{"formula": "β-Ga2O3", "sg": "C2/m", "case": "Tc on Ga's site, charge +1, spin 3/2, on the Ga site with 6 O at a mean 2.00 Å, about Cs symmetry, nucleus: Ga with 4 O at 1.82 to 1.89 Å, 3.36 Å from the atom with the most spin", "xc": "r2SCAN on HSE06 geometries", "⁶⁹Ga quadrupole coupling constant [MHz]": 19.0, "N↑ − N↓ in the atom's Voronoi cell [electrons]": 0.005}
{"formula": "wurtzite gallium mononitride", "case": "As incorporated on the N sublattice adjacent to As incorporated on the N sublattice, charge +1, spin 1/2, about Cs symmetry, nucleus: Ga with 4 N at 1.95 to 1.96 Å, 3.31 Å from the atom with the most spin, mean of 2 alike", "xc": "DD-PBE0 on HSE06 geometries", "⁶⁹Ga quadrupole coupling constant [MHz]": 5.24, "N↑ − N↓ in the atom's Voronoi cell [electrons]": 0.001}